First-principles data

With r²SCAN, we obtain for TiNbMoCu (space group Pmmm) (2/2 superlattice) an electronic DOS in a window of about ±0.4 eV centered on the Fermi energy of 0.835 states/eV per atom.
Calculations on NiGe (nickel monogermanide) (space group P6/mmm) with optB86b-vdW yield an electronic DOS in a window of about ±0.4 eV centered on the Fermi energy of 0.617 states/eV per atom.